First-principles data

| Compound | Symmetry | Case | Theory | Formation energy [eV/atom] | experiment |
|---|---|---|---|---|---|
| hexagonal zinc telluride | P6₃mc | - | r²SCAN+rVV10 | -0.5 | ZnTe (zincblende (B3), F-43m): formation enthalpy -120 kJ/mol (298 K) |
| Nb₄NiBi₂ | I4/mcm | - | revTPSS | -0.1 | - |
| Pb₃Ga₃SbSi₂O₁₄ | P321 | - | HSE06 | -2.0 | - |
| TiV₆Ge | Pm-3 | - | r²SCAN | -0.2 | - |
| LiTl₃Mo₂O₈ | P6₃mc | - | r²SCAN | -1.8 | - |
| MnTiSe₄ | P2/m | - | r²SCAN | -1.0 | - |
| Ca₃SnTe₄ | P4/mmm | - | r²SCAN | -1.5 | - |
| Rb₃In₂Sb₂ | Immm | - | PBEsol | -0.3 | - |
| AgCu₂PS₄ | Pmn2₁ | - | r²SCAN+rVV10 | -0.3 | - |
| SmPd2Ge | Pnma | - | r²SCAN | -0.9 | - |
| Ag₂MgSiSeS₃ | Cm | - | r²SCAN | -0.7 | - |
| TiSn₂O₄ | P4₂/mbc | - | HSE06 | -2.1 | - |
| Mn3FeGe2 | Ibam | - | r²SCAN | -0.2 | - |
| Ru₅Ir₄ | I4/mmm | - | r²SCAN | 0.0 | - |
| silver aluminum oxide (AgAlO₂) | P6₃/mmc | - | r²SCAN | -2.2 | - |
| D03 trimanganese silicide | - | - | r²SCAN | -0.2 | formation enthalpy -25.6 kcal/mol (298 K) |
| GdMn₃V₄O₁₂ | Im-3 | - | r²SCAN | -2.6 | - |
| BaMg₆Zn₂ | P4/mmm | - | vdW-DF-cx | -0.1 | - |
| Ba₃Ag₃Au₂ | Cmcm | - | r²SCAN | -0.5 | - |
| Cu6GeWS8 | F-43m | - | r²SCAN | -0.5 | - |
| Hg₂P₃Cl | C2/c | - | r²SCAN+rVV10 | -0.3 | - |
| Sr2CuGaO3S | P4/nmm | - | r²SCAN | -2.2 | - |
| LuTiO₃F | P2₁/c | no spin | r²SCAN | -3.7 | - |
| Cu₃In₂GaSe₆ | C2 | - | r²SCAN+rVV10 | -0.5 | - |
| Mg₃ZnSe₄ | P-43m | - | r²SCANh | -1.3 | - |
| Ag₂MgGeSe₄ | I-4 | - | r²SCAN+rVV10 | -0.5 | - |
| Zn₂WO₄ | C2/c | - | r²SCAN | -1.8 | - |
| NdCu₃S₃ | R-3 | - | HSE06 | -1.0 | - |
| Li2PbGeS4 | I-42m | - | HSE06 | -0.9 | - |
| Ti₂TaAlC₂ | P6₃/mmc | - | r²SCAN+rVV10 | -0.9 | - |
| Tl₃TaO₄ | P6₃ | - | r²SCAN | -1.8 | - |
| ScFe₆Ge₄ | R-3m | - | r²SCAN | -0.2 | - |